Calculated properties

* vitreous GeSe, reaction Ge-Ge + H2O → Ge-OH + H-Ge of one molecule with one Ge-Ge bond, one typical bond, r = 2.47 Å, attacked Ge with CN_Se = 2 and CN_Ge = 2, leaving Ge with CN_Se = 2 and CN_Ge = 2, leaving-atom angles to the bond 91°/102°/151°: rev-vdW-DF2 on r2SCAN+rVV10 geometries (remark: not checked against measurements; a learned potential made the glass) relative energy ΔE of the reactant complex (free gas + empty glass = 0) -0.52 eV
* a-SiO_x with x = 1.75 (simulation cell: Si$_{40}$O$_{70}$), reaction Si-Si + HCl → Si-Cl + H-Si of one molecule with one Si-Si bond, one typical bond, r = 2.29 Å, attacked Si with CN_O = 3 and CN_Si = 1, leaving Si with CN_O = 3 and CN_Si = 1, leaving-atom angles to the bond 108°/109°/111°: r2SCAN+rVV10 (remark: not checked against measurements; the glass is a bond-switching model) relative energy ΔE of the reactant complex (free gas + empty glass = 0) -0.43 eV
* vitreous GeS$_2$, reaction Ge-S + HBr → Ge-Br + H-S of one molecule with one Ge-S bond, for one representative 2.22 Å Ge–S bond, attacked Ge coordinated by 4 S, leaving S by 2 Ge, Ge–S–Ge angle 106°: PBE0-D3(BJ) on r2SCAN+rVV10 geometries (remark: not checked against measurements; a learned potential made the glass) relative energy ΔE of the reactant complex (free gas + empty glass = 0) -0.42 eV
* hydrogenated amorphous carbon (a-C:H, 36 at.% H, C$_{96}$H$_{54}$ cell), reaction C=C + HCl → C(Cl)-CH of one molecule with one C=C bond, representative 1.36 Å C=C bond, attacked C with 3 C neighbours, partner C with 3 C neighbours at 117° and 117° to the double bond: rev-vdW-DF2 on r2SCAN+rVV10 geometries (remark: not checked against measurements; the glass is a bond-switching model; the molecule is no longer intact at the start) relative energy ΔE of the reactant complex (free gas + empty glass = 0) 0.84 eV
* hydrogenated amorphous silicon carbide (SiC:H) with 42% H (modelled as Si40C44H60), reaction Si-Si + CH3OH → Si-OCH3 + H-Si of one molecule with one Si-Si bond, at one 2.4 Å bond picked for a low transition state and for a low product, with the attacked Si bonded to 3 C and 1 Si, and the leaving Si to 3 C and 1 Si at angles of 96°, 101° and 118° to the bond: r2SCAN+rVV10 (remark: not checked against measurements; the glass is a bond-switching model) relative energy ΔE of the reactant complex (free gas + empty glass = 0) -0.49 eV
* vitreous ZnSnO$_3$, reaction Zn-O + H2O → Zn-OH + H-O of one molecule with one Zn-O bond, at one 1.98 Å bond picked for a low product, with the attacked Zn bonded to 5 O, and the leaving O to 2 Zn and 2 Sn at angles of 94°, 102° and 108° to the bond: r2SCAN+rVV10 (remark: not checked against measurements; a learned potential made the glass; the search is unsure in glasses with a metal) relative energy ΔE of the reactant complex (free gas + empty glass = 0) -0.60 eV
* vitreous TiO$_2$, reaction Ti-O + H2S → Ti-SH + H-O of one molecule with one Ti-O bond, one site selected for a low-lying transition state and product, d(Ti–O) = 2.08 Å, ∠Ti–O–Ti = 143°, attacked Ti with 5 O neighbors, leaving O with 2 Ti: r2SCAN+rVV10 (remark: not checked against measurements; a learned potential made the glass; other bonds change too; the search is unsure in glasses with a metal; includes a lasting rearrangement of the glass) relative energy ΔE of the reactant complex (free gas + empty glass = 0) 0.32 eV
* low-density non-crystalline SiO$_2$, reaction Si-O + NH3 → Si-NH2 + H-O of one molecule with one Si-O bond, for one representative 1.63 Å Si–O bond, attacked Si coordinated by 4 O, leaving O by 2 Si, Si–O–Si angle 127°: rev-vdW-DF2 on r2SCAN+rVV10 geometries (remark: not checked against measurements; the glass is a bond-switching model; other bonds change too) relative energy ΔE of the reactant complex (free gas + empty glass = 0) -0.53 eV
* borosilicate glass with four B to 15 Si (modelled as Si30B8O72), reaction B-O + H2 → B-H + H-O of one molecule with one B-O bond, at one 1.36 Å bond picked as typical, with the attacked B bonded to 3 O, and the leaving O to 1 B and 1 Si at an angle of 149° to the bond: PBE0-D3(BJ) on r2SCAN+rVV10 geometries (remark: not checked against measurements; the glass is a bond-switching model) relative energy ΔE of the reactant complex (free gas + empty glass = 0) -0.11 eV
* vitreous GeSe$_2$, reaction Se-Se + HBr → Se-Br + H-Se of one molecule with one Se-Se bond, typical homopolar bond of 2.35 Å, target Se with 1 Se and 1 Ge neighbours, departing Se with 1 Se and 1 Ge neighbours, making 91° with the bond: r2SCAN+rVV10 (remark: not checked against measurements; a learned potential made the glass; includes a lasting rearrangement of the glass) relative energy ΔE of the reactant complex (free gas + empty glass = 0) -0.27 eV
* vitreous As$_2$Se$_3$, reaction As-Se + HF → As-F + H-Se of one molecule with one As-Se bond, for one 2.49 Å As–Se bond chosen for its low-energy transition state, attacked As coordinated by 3 Se, leaving Se by 2 As, As–Se–As angle 90°: rev-vdW-DF2 on r2SCAN+rVV10 geometries (remark: not checked against measurements; a learned potential made the glass) relative energy ΔE of the reactant complex (free gas + empty glass = 0) -0.24 eV
* amorphous InGaZnO4, reaction In-O + H2 → In-H + H-O of one molecule with one In-O bond, at one 2.18 Å bond picked as typical, with the attacked In bonded to 5 O, and the leaving O to 1 Ga, 1 Zn and 1 In at angles of 114° and 126° to the bond: rev-vdW-DF2 on r2SCAN+rVV10 geometries (remark: not checked against measurements; a learned potential made the glass; the search is unsure in glasses with a metal) relative energy ΔE of the reactant complex (free gas + empty glass = 0) 1.30 eV
* amorphous WO3, reaction W-O + NH3 → W-NH2 + H-O of one molecule with one W-O bond, at one 1.83 Å bond picked for a low product, with the attacked W bonded to 6 O, and the leaving O to 2 W at an angle of 112° to the bond: PBE0-D3(BJ) on r2SCAN+rVV10 geometries (remark: not checked against measurements; a learned potential made the glass; other bonds change too; its cells are open ones, with large voids; the search is unsure in glasses with a metal) relative energy ΔE of the reactant complex (free gas + empty glass = 0) -1.02 eV
* phosphosilicate glass with one P to eight Si (modelled as Si32P4O74), reaction Si-O + H2S → Si-SH + H-O of one molecule with one Si-O bond, at one 1.62 Å bond picked for a low transition state, with the attacked Si bonded to 4 O, and the leaving O to 2 Si at an angle of 132° to the bond: PBE0-D3(BJ) on r2SCAN+rVV10 geometries (remark: not checked against measurements; the glass is a bond-switching model) relative energy ΔE of the reactant complex (free gas + empty glass = 0) -0.22 eV
* amorphous SiOCN with 11% H (modelled as Si40O40N18C10H14), reaction Si-C + HBr → Si-Br + H-C of one molecule with one Si-C bond, at one 1.86 Å bond picked as typical, with the attacked Si bonded to 2 O, 1 N and 1 C, and the leaving C to 2 H and 2 Si at angles of 109°, 110° and 112° to the bond: r2SCAN on r2SCAN+rVV10 geometries (remark: not checked against measurements; the glass is a bond-switching model) relative energy ΔE of the reactant complex (free gas + empty glass = 0) -0.28 eV
* vitreous GeO$_2$, reaction Ge-O + HCl → Ge-Cl + H-O of one molecule with one Ge-O bond, for one 1.75 Å Ge–O bond chosen for its low-energy transition state, attacked Ge coordinated by 4 O, leaving O by 2 Ge, Ge–O–Ge angle 128°: rev-vdW-DF2 on r2SCAN+rVV10 geometries (remark: not checked against measurements; a learned potential made the glass) relative energy ΔE of the reactant complex (free gas + empty glass = 0) -0.43 eV